First-principles data

When neutral C in an interstitial position in Y8Ca (space group No. 139) (Y-rich environment, 27 atoms per supercell) is calculated with DFT (r2SCAN), the formation energy is -1.1 eV.